{"compound": "PbZrO3", "space_group": "Cm", "method": "DFT (r2SCAN)", "electron effective mass m* [m_e]": 0.38}
{"compound": "Rb2CrI5", "space_group": "Cm", "method": "r²SCAN+U+rVV10", "electron effective mass m* [m_e]": 4.20}
{"compound": "C12H34Cl6O14Tb2", "space_group": "P-1, No. 2", "method": "r²SCAN+rVV10", "electron effective mass m* [m_e]": 4.70}
{"compound": "TbDyCu2O2Se2", "space_group": "P4mm, No. 99", "method": "DFT (r2SCAN)", "electron effective mass m* [m_e]": 0.28}
{"compound": "Sr2GaGeN", "space_group": "P21/m, No. 11", "method": "DFT (r2SCAN)", "electron effective mass m* [m_e]": 0.56}
{"compound": "ZnSbO2Cl", "space_group": "P21/m, No. 11", "method": "r²SCAN+rVV10", "electron effective mass m* [m_e]": 0.67}
{"compound": "C7H11LaN10O6", "space_group": "I212121", "method": "r²SCAN+rVV10", "electron effective mass m* [m_e]": 15.00}
{"compound": "Sr2Co(CO3)F5", "space_group": "P21/c, No. 14", "method": "r²SCAN+U", "electron effective mass m* [m_e]": 38.00}
{"compound": "Fe3(PO4)2(OH)2", "space_group": "P21/c, No. 14", "method": "r²SCAN+U", "electron effective mass m* [m_e]": 19.00}
{"compound": "SbTeAt", "space_group": "P3m1, No. 156", "method": "r²SCAN+rVV10", "electron effective mass m* [m_e]": 0.39}
{"compound": "Cd2ZnO3", "space_group": "Imm2, No. 44", "method": "DFT (r2SCAN)", "electron effective mass m* [m_e]": 0.08}
{"compound": "brucite-type cadmium hydroxide", "method": "r²SCAN+rVV10", "electron effective mass m* [m_e]": 0.34}
{"compound": "NaLi3MnH6", "space_group": "R-3m, No. 166", "method": "DFT (r2SCAN)", "electron effective mass m* [m_e]": 2.20}
{"compound": "K2Y2HfSe6", "space_group": "C2/m", "method": "r²SCAN+rVV10", "electron effective mass m* [m_e]": 0.65}
{"compound": "LiBiS2", "space_group": "R-3m, No. 166", "method": "DFT (r2SCAN)", "electron effective mass m* [m_e]": 0.33}
{"compound": "Cs2Li2TiTe4", "space_group": "C222, No. 21", "method": "r²SCAN+rVV10", "electron effective mass m* [m_e]": 2.00}
{"compound": "La2PdSe3", "space_group": "Pnma, No. 62", "method": "r²SCAN+rVV10", "electron effective mass m* [m_e]": 1.10}
{"compound": "Fr2NaNdBr6", "space_group": "Fm-3m, No. 225", "method": "r²SCAN+rVV10", "electron effective mass m* [m_e]": 1.70}
{"compound": "NaLiHg2Cl6", "space_group": "R-3, No. 148", "method": "r²SCAN+rVV10", "electron effective mass m* [m_e]": 0.58}
{"compound": "PbCrSn2Cl8", "space_group": "P-1, No. 2", "method": "r²SCAN+U+rVV10", "electron effective mass m* [m_e]": 10.00}
{"compound": "TlHS4", "space_group": "P-1, No. 2", "method": "r²SCAN+rVV10", "electron effective mass m* [m_e]": 0.81}
{"compound": "CoSn3(PO4)4", "space_group": "Pm", "method": "r²SCAN+U", "electron effective mass m* [m_e]": 0.95}
{"compound": "Tl5MnCl8", "space_group": "Cmmm, No. 65", "method": "r²SCAN+U+rVV10", "electron effective mass m* [m_e]": 31.00}
{"compound": "K4MgF6", "space_group": "R-3c", "method": "DFT (r2SCAN)", "electron effective mass m* [m_e]": 0.60}
{"compound": "Ba3LaIrO6", "space_group": "R-3c, No. 167", "method": "DFT (r2SCAN)", "electron effective mass m* [m_e]": 1.00}
{"compound": "Ca2MnAl2Si3O12(OH)", "space_group": "P21/m", "method": "r²SCAN+U", "electron effective mass m* [m_e]": 14.00}
{"compound": "Na3Li5Br8", "space_group": "R-3m, No. 166", "method": "DFT (r2SCAN)", "electron effective mass m* [m_e]": 0.36}
{"compound": "CuRhO2", "space_group": "P63/mmc, No. 194", "method": "DFT (r2SCAN)", "electron effective mass m* [m_e]": 0.61}
{"compound": "Ti2IBr3", "space_group": "Pmn21, No. 31", "method": "r²SCAN+U+rVV10", "electron effective mass m* [m_e]": 5.50}
{"compound": "CsCuHgF6", "space_group": "Imma, No. 74", "method": "DFT (r2SCAN)", "electron effective mass m* [m_e]": 3.10}
{"compound": "SrAl2O4", "space_group": "Pnma", "method": "DFT (r2SCAN)", "electron effective mass m* [m_e]": 0.68}
{"compound": "orthorhombic La2CoO4", "method": "r²SCAN+U", "electron effective mass m* [m_e]": 1.20}